Calculated properties

Sn4SiS4Se6 [P3m1] / rVV10 (remark: doubtful: the gap is so narrow that the bands may be inverted) / orientationally averaged effective hole mass (harmonic average) 1.139 m₀
MnNiPdSe6 [No. 149] / rVV10 (remark: not the ground state) / calculated Eg 0.00 eV
CoPtSi4 [P4/mmm], at 12 GPa / PBEsol / electronic DOS in a window of about ±0.2 eV centered on the Fermi energy 0.204 states/eV per atom / unscreened plasma energy averaged over polarisation directions 5.193 eV / Drude plasma frequency for light polarized in the basal plane 5.362 eV / free-carrier plasma energy in the c direction 4.836 eV / orientationally averaged ρλ figure of merit 15.74 10⁻¹⁶ Ω m² / basal-plane resistivity scaling figure of merit (ρ0λ) 15.32 10⁻¹⁶ Ω m²
MgZn3O4 [No. 115] / r²SCAN / volume per atom 11.8 Å³/atom
Pt3Se6S2 [No. 1] / PBEsol / shear sound speed (polycrystalline) 2.152 km s⁻¹ / elastic Debye temperature θD 265.4 K
C4F12P2 [P-1], at 0.5 GPa / HSE06+D3(BJ) (remark: without LO-TO splitting) / highest-frequency Γ mode without LO–TO splitting 1235 cm^-1
W5MoSi2 [P-4m2] / OFR2 (remark: doubtful: it includes the strain energy of another functional's geometry) / E_f -0.09 eV atom⁻¹
LuScTa2O8 [C2] / r²SCAN / calculated minimum direct energy gap 4.481 eV
Al8P3As4Sb [No. 6] / PBEsol (remark: doubtful) / orientationally averaged electronic relative permittivity εr,∞ 9.430 / zero-frequency electronic refractive index (directional average) 3.071
MgCdHgS3 [No. 115] / PBEsol (remark: without LO-TO splitting) / highest-frequency Γ mode without LO–TO splitting 370 cm^-1
Ag4O3 [No. 141], fixed Cu4O3 cell / r²SCAN / electronic DOS in a window of about ±0.4 eV centered on the Fermi energy 0.386 states/eV per atom
NiBi2 [No. 12], at 1 gigapascals / HSEsol / electronic DOS in a window of about ±0.2 eV centered on the Fermi energy 0.354 states/eV per atom
MoAu2Cu [No. 99] / HSE06 / electronic DOS in a window of about ±0.2 eV centered on the Fermi energy 0.427 states/eV per atom
CaAg2Sn [No. 225] / r²SCAN / lowest zone-center optical phonon frequency (negative if imaginary) 75.24 cm^-1
Ti3Nb3Ir2 [No. 25] / optB88-vdW / electronic DOS in a window of about ±0.2 eV centered on the Fermi energy 0.899 states/eV per atom
SnGeSTe [No. 8] / r²SCAN / orientationally averaged effective hole mass (harmonic average) 0.286 m₀
Ti3Mo2 [I4/mmm] / HSE06 (remark: without LO-TO splitting) / highest-frequency Γ mode without LO–TO splitting 303 cm^-1
TaPt3 [Pm-3m] / WC / E_f -0.55 eV atom⁻¹
TiNbCu [No. 129] / SCAN (remark: doubtful: it includes the strain energy of another functional's geometry) / E_f -0.10 eV atom⁻¹
CoNi3 [No. 166] / r²SCAN / crystal density 9.241 g/cm3 / mean nearest-neighbor separation 2.455 Å / lattice parameter along the a axis 2.455 Å / unit-cell edge length c 24.27 Å / mean distance between the nickel site and the 12 closest atoms 2.463 Å
Na2CdZnF6 [No. 225] / PBEsol / volume per atom 14.5 Å³/atom
Re2MoS4Se2 [No. 187] / MS0 (remark: doubtful: it includes the strain energy of another functional's geometry) / E_f -0.28 eV atom⁻¹
InYSn2 [No. 123] / LDA / calculated Eg 0.00 eV
V2MoO8 [No. 35], uniaxially strained by -2.25% along [010] / PBEsol (remark: doubtful) / orientationally averaged electronic relative permittivity εr,∞ 6.176 / zero-frequency electronic refractive index (directional average) 2.485